1. Ga6Sr in P4/mmm, B_{i}^{×} center, periodic cell with 28 atoms: DFT-HSE06 density of states within about 0.4 eV of the Fermi level 0.255 states/eV per atom
2. OsZr4 in P-1: DFT-HSE06 density of states within about 0.4 eV of the Fermi level 0.840 states/eV per atom